Computed values

A (10-11)-cut slab of SnMgP (around 8 Å in thickness, indices relative to the ordered structure's axes, outermost Sn exchanged for Si) was studied in GGA-PBEsol, where its average nearest-neighbor distance equals 2.379 Å, its separation of the outermost nuclei along the surface normal equals 5.598 Å and its shortest interatomic distance between a substituted site and the remainder of the film equals 2.208 Å. Within HSE06 hybrid DFT, a trigonal TiCdInCl6(11-20) slab in P312 (9.9 Å thin film) is found to have an average nearest-neighbor distance of 2.462 Å, a slab thickness between the outermost nuclei of 9.887 Å and a separation of the closest pair of atoms of 2.236 Å.